formula, case, method, remark, result
Cd-doped polar orthorhombic HfO2 (Pca2₁) with Cd on 3.12% of cation sites and charge-compensating vacancies on 1.56% of O sites, "fully relaxed (zero stress), one Hf31CdO63 SQS realization, single ferroelectric domain, Voigt axes 1 ∥ long lattice vector and 3 ∥ P counted from fluorite", HSE06, not checked against measurements, piezoelectric tensor element e33 -1.14 C m⁻²; piezoelectric tensor element e31 -1.66 C m⁻²; piezoelectric tensor element e32 -1.38 C m⁻²; piezoelectric tensor element e15 -0.26 C m⁻²; piezoelectric tensor element e24 0.50 C m⁻²
2H-MoTe2 (P63/mmc) with a substitutional Re_Mo density of 5.4×10²⁰ cm⁻³ (4.17% of the Mo sublattice), "bulk layered crystal, periodic array of neutral dopants, at the undoped r2SCAN+rVV10 lattice, site symmetry mm2, no spin-orbit coupling", TASK on r2SCAN+rVV10 geometries, "not checked against measurements; another form is close in energy, and other methods may prefer it", total magnetic moment per dopant 1 Bohr magnetons; Re magnetic moment 0.62 Bohr magnetons; magnetic moment on the atoms neighboring Re -0.06 Bohr magnetons